{"formula": "triclinic ordered Sn0.5Ge0.5Se0.125S0.125Te0.75", "sg": "P-1", "case": "+2.4% biaxial strain in the (001) plane", "xc": "r²SCAN", "E_strained − E_unstrained [meV per atom]": 9.891, "mean in-plane stress σ∥ (positive = tensile) [GPa]": 2.334}
{"formula": "tetragonal ordered IrIn0.2Al0.8", "sg": "P4/mmm", "xc": "r2SCAN-L", "theoretical band gap [eV]": 0.00}
{"formula": "trigonal LaScH2ClI3", "sg": "P3m1", "xc": "rVV10", "E_f [eV atom⁻¹]": -1.48}
{"formula": "Ta", "sg": "Fm-3m", "xc": "EAM (force field)", "E − E(Pm-3n) [meV per atom]": 98.88}